C interstitial near the polar-face interfaces of SiO2 on 4H-SiC, model 3, a-SiO2 on 4H-SiC(0001), Si face, interface 1, 4.9 Å into the SiO2, neighbours 1 O, 1 Si at q = +2, 1 O, 2 Si at q = -1 by TASK (remark: one site in one model; includes a wider rearrangement of the stack; the same calculation in HSE06 missed its lab check) -> effective correlation energy U (charge 0) 3.15 eV